Simulation summary

Calculations on Fe5Al2Si (space group Fmmm, no. 69) with r2SCAN (remark: doubtful: the average over energy may be far from the value at the Fermi level itself, and can even change the other way) yield a mean density of states in a window of roughly ±0.4 eV centred on E_F of 0.531 states/eV per atom.
Calculations on bromine on the selenium site (BrSe) (site 2 of 5) in Cd8S3Se5 (space group P3m1, no. 156) (1 in 15) with PET-OMat-S (machine-learned potential) yield an energy of substitution of 0.08 eV.
With PBEsol, we obtain for a neutral Al-on-Ni antisite (site 1 of 2) in Ni2AgCuAl6 (space group P3m1) (40-atom cell, from the pure elements) (remark: doubtful) an E_form of 2.61 eV.
Calculations on In3Ga3PAs5 (space group P1) with r2SCAN yield a directionally averaged hole effective mass (harmonic mean) of 0.090 m0 and a formation energy referenced to the Cm phases of Ga6PAs5 and In6PAs5 of 22.25 meV per atom.